Within r²SCAN, Ti6MnRu5 (Immm) is found to have a σ$_{abs}$/V for a small spherical nanoparticle in water at λ = 400–700 nm of 6.6 μm²/μm³ and a σ$_{abs}$/V for a small spherical nanoparticle in water at λ = 700–1350 nm of 2.6 μm²/μm³.

Ti3NiC (Cmcm) was studied in r²SCAN, where its σ$_{abs}$/V for a small spherical nanoparticle in water at λ = 400–700 nm equals 15 μm²/μm³ and its σ$_{abs}$/V for a small spherical nanoparticle in water at λ = 700–1350 nm equals 4.6 μm²/μm³.

Mo$_2$Rh$_5$Pt$_2$ (C2/m) was studied in r²SCAN, where its σ$_{abs}$/V for a small spherical nanoparticle in water at λ = 400–700 nm equals 7.1 μm²/μm³ and its σ$_{abs}$/V for a small spherical nanoparticle in water at λ = 700–1350 nm equals 2.1 μm²/μm³.

Within r²SCAN, Sr$_2$RhAu (Amm2) is found to have a σ$_{abs}$/V for a small spherical nanoparticle in water at λ = 400–700 nm of 21 μm²/μm³ and a σ$_{abs}$/V for a small spherical nanoparticle in water at λ = 700–1350 nm of 6.2 μm²/μm³.

Within r²SCAN, ScHf$_3$S$_6$ (C2/m) is found to have a σ$_{abs}$/V for a small spherical nanoparticle in water at λ = 400–700 nm of 19 μm²/μm³ and a σ$_{abs}$/V for a small spherical nanoparticle in water at λ = 700–1350 nm of 17 μm²/μm³.

ZrPdZnAl (F-43m) was studied in r²SCAN, where its σ$_{abs}$/V for a small spherical nanoparticle in water at λ = 400–700 nm equals 15 μm²/μm³ and its σ$_{abs}$/V for a small spherical nanoparticle in water at λ = 700–1350 nm equals 5.1 μm²/μm³.

Within r²SCAN, La$_2$AuZn$_3$Ge$_4$ (P$\bar{4}$m2) is found to have a σ$_{abs}$/V for a small spherical nanoparticle in water at λ = 400–700 nm of 12 μm²/μm³ and a σ$_{abs}$/V for a small spherical nanoparticle in water at λ = 700–1350 nm of 4.1 μm²/μm³.

Within r²SCAN, WAl$_5$ (R$\bar{3}$c) is found to have a σ$_{abs}$/V for a small spherical nanoparticle in water at λ = 400–700 nm of 8.5 μm²/μm³ and a σ$_{abs}$/V for a small spherical nanoparticle in water at λ = 700–1350 nm of 2.8 μm²/μm³.